Computed values

orthorhombic Cd2Zn2S3Se (space group Amm2, No. 38)
functional: DFT (LDA)
theoretical band-gap energy: 0.78 eV

trigonal La3Te2S (space group P-3m1, No. 164), under 6 GPa
functional: DFT (LDA)
mean atomic volume: 27.1 A^3/atom

Ruddlesden-Popper barium orthostannate (space group I4/mmm, No. 139)
functional: DFT-HSE06
theoretical band-gap energy: 4.38 eV

Ta4Nb4MnFe (space group Cmmm), +2.4% uniaxial strain along [010], other dimensions held
functional: DFT-r2SCAN
density of states N(E) averaged over approximately E_F ± 0.2 eV: 0.696 states/eV per atom
uniaxial stress (+ tensile, − compressive): 6.726 GPa

orthorhombic BaCa (space group Pmmn, No. 59), cell parameters taken from BaSr
functional: rev-vdW-DF2
density of states N(E) averaged over approximately E_F ± 0.2 eV: 1.456 states/eV per atom
average v_F: 2.156 10⁵ m/s

MnNiCu2 (space group I4/mmm)
functional: HISS
remark: without LO-TO splitting
highest-frequency Γ mode without LO–TO splitting: 259 cm^-1

Sc2Si (space group P4/nmm)
functional: vdW-DF-cx
density of states N(E) averaged over approximately E_F ± 0.2 eV: 0.832 states/eV per atom

rhombohedral BaIrGa2 (space group R-3m, No. 166)
functional: DFT-r2SCAN
phonon contribution to the basal-plane electrical resistivity at 300 K: 26.35 micro-ohm cm
c-axis electron-phonon resistivity at 300 K: 184.4 micro-ohm cm
λ_ep: 0.805
mean free path l_e of conduction electrons at 300 K: 3.613 nm

orthorhombic Ga2Al3P4As (space group Imm2, No. 44), under 2 GPa
functional: DFT-HSE06
theoretical direct gap E_g,dir: 2.220 eV

TiCuZnIn (space group F-43m)
functional: DFT-HSE06
remark: doubtful: the average over energy may be far from the value at the Fermi level itself, and can even change the other way
density of states N(E) averaged over approximately E_F ± 0.2 eV: 0.433 states/eV per atom

tetragonal Mg3BN3 (magnesium boron nitride) (space group P4/mmm, No. 123)
functional: PBEsol on HSE06 bands + SOC
directionally averaged electron mobility at 300 K: 175.2 cm2/V·s
electron mobility perpendicular to the c axis at 300 K: 210.8 cm2/V·s
electron mobility parallel to c at 300 K: 103.9 cm2/V·s
average electron mobility in the strained plane at 300 K: 210.8 cm2/V·s
out-of-plane electron mobility at 300 K under in-plane strain: 103.9 cm2/V·s

orthorhombic MgPt2In (space group Cmcm, No. 63)
functional: DFT-PBEsol
formation energy from the elements: -0.66 eV atom⁻¹